First-principles data

Crystal	System	Theory	Shortest centre–ligand In–O bond distance [Å]	Largest In–O separation between centre and ligand [Å]	O-In-O bond angle [degrees]
gaseous In(OMe)2⁻	singlet, anion of: dimethoxoindium	ωB97X-D3(BJ)	2.104	2.137	94